Computed values

- α-Al₂O₃, Zn_Al, charge -1, atom: Al with 6 O at 1.90 to 1.92 Å, 2.7 Å from the defect: r2SCAN ΔSCF (remark: such values missed their lab check, which had only other elements) change in aluminum 2p binding energy from its perfect-crystal value -0.64 eV, initial-state contribution to the Al 2p core-level shift relative to the perfect crystal -0.63 eV, ΔE_B(Al 2p) due to final-state effects (vs. the pristine host) -0.01 eV
- wurtzite AlN, (B_Al + Hᵢ) complex, charge -1, atom: Al with 1 H at 1.83 Å, 4 N at 1.90 to 1.92 Å and 1 B at 2.47 Å, 1.8 Å from the defect: r2SCAN ΔSCF (remark: such values missed their lab check, which had only other elements) change in aluminum 2p binding energy from its perfect-crystal value -0.42 eV, initial-state contribution to the Al 2p core-level shift relative to the perfect crystal -0.36 eV, ΔE_B(Al 2p) due to final-state effects (vs. the pristine host) -0.06 eV